Simulation summary

According to r2SCAN+rVV10, amorphous Si45Y35B20 oxynitride with 50% N (remark: a learned potential made the glass) has a ⟨Z*⟩ of B of 2.05 e, a ⟨Z*⟩ of N of -2.43 e, a ⟨Z*⟩ of O of -2.12 e, a ⟨Z*⟩ of Si of 3.20 e and a ⟨Z*⟩ of Y of 3.72 e.
According to r2SCAN+rVV10, amorphous Ti51Nb39Si10 oxide (remark: a learned potential made the glass) has a ⟨Z*⟩ of Nb of 6.25 e, a ⟨Z*⟩ of O of -2.50 e, a ⟨Z*⟩ of Si of 4.22 e and a ⟨Z*⟩ of Ti of 5.24 e.
According to r2SCAN+rVV10, amorphous Ge₀.₂₈Te₀.₂₃Se₀.₄₉ (remark: a learned potential made the glass) has a ⟨Z*⟩ of Ge of 2.42 e, a ⟨Z*⟩ of Se of -1.35 e and a ⟨Z*⟩ of Te of -0.07 e.
According to r2SCAN+rVV10, amorphous Ge–Te–Se (25 at.% Ge, 25 at.% Te and 50 at.% Se) (remark: a learned potential made the glass) has a ⟨Z*⟩ of Ge of 2.43 e, a ⟨Z*⟩ of Se of -1.21 e and a ⟨Z*⟩ of Te of 0.06 e.
According to r2SCAN+rVV10, amorphous SiOxNy (O:N = 48:52) (remark: a learned potential made the glass) has a ⟨Z*⟩ of N of -2.21 e, a ⟨Z*⟩ of O of -1.86 e and a ⟨Z*⟩ of Si of 3.24 e.
According to r2SCAN+rVV10, amorphous Hf₀.₇₈Y₀.₁₅Zr₀.₀₇O₁.₉₂₅ (remark: a learned potential made the glass) has a ⟨Z*⟩ of Hf of 4.95 e, a ⟨Z*⟩ of O of -2.49 e, a ⟨Z*⟩ of Y of 3.87 e and a ⟨Z*⟩ of Zr of 4.93 e.
At the r2SCAN+rVV10 level, amorphous Al₀.₃₈Sn₀.₃₅In₀.₂₇O₁.₆₇₅ (remark: a learned potential made the glass) shows a ⟨Z*⟩ of Al of 2.89 e, a ⟨Z*⟩ of In of 3.28 e, a ⟨Z*⟩ of O of -2.01 e and a ⟨Z*⟩ of Sn of 3.95 e.
According to r2SCAN+rVV10, amorphous SiMgOxNy (Si:Mg = 56:44, O:N = 79:21) (remark: a learned potential made the glass) has a ⟨Z*⟩ of Mg of 2.06 e, a ⟨Z*⟩ of N of -2.11 e, a ⟨Z*⟩ of O of -1.80 e and a ⟨Z*⟩ of Si of 3.08 e.
According to r2SCAN+rVV10, amorphous Ta₀.₅₉Y₀.₃₅Ti₀.₀₆O₂.₁₂ (remark: a learned potential made the glass) has a ⟨Z*⟩ of O of -2.42 e, a ⟨Z*⟩ of Ta of 5.78 e, a ⟨Z*⟩ of Ti of 4.57 e and a ⟨Z*⟩ of Y of 4.10 e.
According to r2SCAN+rVV10, amorphous Si₀.₆₅Ge₀.₁₅B₀.₁₁La₀.₀₉O₁.₉ (remark: a learned potential made the glass) has a ⟨Z*⟩ of B of 2.23 e, a ⟨Z*⟩ of Ge of 3.24 e, a ⟨Z*⟩ of La of 3.71 e, a ⟨Z*⟩ of O of -1.68 e and a ⟨Z*⟩ of Si of 3.27 e.
At the r2SCAN+rVV10 level, amorphous HfAlOxNy (Hf:Al = 57:43, O:N = 82:18) (remark: a learned potential made the glass) shows a ⟨Z*⟩ of Al of 2.94 e, a ⟨Z*⟩ of Hf of 4.70 e, a ⟨Z*⟩ of N of -2.81 e and a ⟨Z*⟩ of O of -2.32 e.
At the r2SCAN+rVV10 level, amorphous B53Ca20Si18Al9 oxide (remark: a learned potential made the glass) shows a ⟨Z*⟩ of Al of 2.77 e, a ⟨Z*⟩ of B of 2.19 e, a ⟨Z*⟩ of Ca of 2.37 e, a ⟨Z*⟩ of O of -1.65 e and a ⟨Z*⟩ of Si of 3.21 e.
At the r2SCAN+rVV10 level, amorphous Al₀.₆Zr₀.₂₆Mg₀.₁₄O₁.₅₆ (remark: a learned potential made the glass) shows a ⟨Z*⟩ of Al of 2.82 e, a ⟨Z*⟩ of Mg of 2.11 e, a ⟨Z*⟩ of O of -2.05 e and a ⟨Z*⟩ of Zr of 4.67 e.
At the r2SCAN+rVV10 level, amorphous Ga₀.₁₉Ge₀.₄₇Se₀.₃₄ (remark: a learned potential made the glass) shows a ⟨Z*⟩ of Ga of 2.44 e, a ⟨Z*⟩ of Ge of 0.65 e and a ⟨Z*⟩ of Se of -2.16 e.
According to r2SCAN+rVV10, amorphous In₀.₄₁Si₀.₂₄Sn₀.₂₃Mg₀.₁₂O₁.₆₇₅ (remark: a learned potential made the glass) has a ⟨Z*⟩ of In of 3.23 e, a ⟨Z*⟩ of Mg of 2.16 e, a ⟨Z*⟩ of O of -1.95 e, a ⟨Z*⟩ of Si of 3.25 e and a ⟨Z*⟩ of Sn of 3.95 e.
According to r2SCAN+rVV10, amorphous Zn₀.₅₈Sn₀.₃Ga₀.₁₂O₁.₃₆ (remark: a learned potential made the glass) has a ⟨Z*⟩ of Ga of 2.94 e, a ⟨Z*⟩ of O of -2.05 e, a ⟨Z*⟩ of Sn of 3.94 e and a ⟨Z*⟩ of Zn of 2.16 e.
At the r2SCAN+rVV10 level, amorphous Si66Ca21Y13 oxynitride with 29% N (remark: a learned potential made the glass) shows a ⟨Z*⟩ of Ca of 2.42 e, a ⟨Z*⟩ of N of -2.23 e, a ⟨Z*⟩ of O of -1.93 e, a ⟨Z*⟩ of Si of 3.13 e and a ⟨Z*⟩ of Y of 3.64 e.
According to r2SCAN+rVV10, amorphous Hf₀.₅₄Zr₀.₄₆Ox (remark: a learned potential made the glass) has a ⟨Z*⟩ of Hf of 5.02 e, a ⟨Z*⟩ of O of -2.54 e and a ⟨Z*⟩ of Zr of 5.16 e.
At the r2SCAN+rVV10 level, amorphous In₀.₈₆Zn₀.₁₄O₁.₄₃ (remark: a learned potential made the glass) shows a ⟨Z*⟩ of In of 3.27 e, a ⟨Z*⟩ of O of -2.18 e and a ⟨Z*⟩ of Zn of 2.15 e.
According to r2SCAN+rVV10, amorphous La60Ti35Si5 oxide (remark: a learned potential made the glass) has a ⟨Z*⟩ of La of 4.22 e, a ⟨Z*⟩ of O of -2.49 e, a ⟨Z*⟩ of Si of 3.33 e and a ⟨Z*⟩ of Ti of 4.33 e.
At the r2SCAN+rVV10 level, amorphous Zn₀.₅₅Sn₀.₃Ga₀.₁₅O₁.₃₇₅ (remark: a learned potential made the glass) shows a ⟨Z*⟩ of Ga of 2.92 e, a ⟨Z*⟩ of O of -2.05 e, a ⟨Z*⟩ of Sn of 3.94 e and a ⟨Z*⟩ of Zn of 2.17 e.
At the r2SCAN+rVV10 level, amorphous IGTO (Ga:In:Sn = 46:35:19) (remark: a learned potential made the glass) shows a ⟨Z*⟩ of Ga of 2.98 e, a ⟨Z*⟩ of In of 3.30 e, a ⟨Z*⟩ of O of -2.06 e and a ⟨Z*⟩ of Sn of 3.98 e.
According to r2SCAN+rVV10, amorphous Ge₀.₁Sb₀.₁₁Se₀.₇₉ (remark: a learned potential made the glass) has a ⟨Z*⟩ of Ge of 2.42 e, a ⟨Z*⟩ of Sb of 2.69 e and a ⟨Z*⟩ of Se of -0.66 e.
According to r2SCAN+rVV10, amorphous Ge24Sb19Se44S13 (remark: a learned potential made the glass) has a ⟨Z*⟩ of Ge of 2.33 e, a ⟨Z*⟩ of S of -1.88 e, a ⟨Z*⟩ of Sb of 2.38 e and a ⟨Z*⟩ of Se of -1.71 e.
According to r2SCAN+rVV10, amorphous Sn₀.₇₂Si₀.₂₈O₂ (remark: a learned potential made the glass) has a ⟨Z*⟩ of O of -1.90 e, a ⟨Z*⟩ of Si of 3.41 e and a ⟨Z*⟩ of Sn of 3.96 e.
At the r2SCAN+rVV10 level, amorphous Ge₀.₂₂Sb₀.₂Se₀.₁₉S₀.₃₉ (remark: a learned potential made the glass) shows a ⟨Z*⟩ of Ge of 2.43 e, a ⟨Z*⟩ of S of -1.89 e, a ⟨Z*⟩ of Sb of 2.67 e and a ⟨Z*⟩ of Se of -1.70 e.
At the r2SCAN+rVV10 level, amorphous ZrLaOxNy (Zr:La = 70:30, O:N = 80:20) (remark: a learned potential made the glass) shows a ⟨Z*⟩ of La of 4.31 e, a ⟨Z*⟩ of N of -3.28 e, a ⟨Z*⟩ of O of -2.70 e and a ⟨Z*⟩ of Zr of 4.91 e.
According to r2SCAN+rVV10, amorphous Ti₀.₆₅Hf₀.₂₅Y₀.₁O₁.₉₅ (remark: a learned potential made the glass) has a ⟨Z*⟩ of Hf of 5.34 e, a ⟨Z*⟩ of O of -2.56 e, a ⟨Z*⟩ of Ti of 4.99 e and a ⟨Z*⟩ of Y of 4.19 e.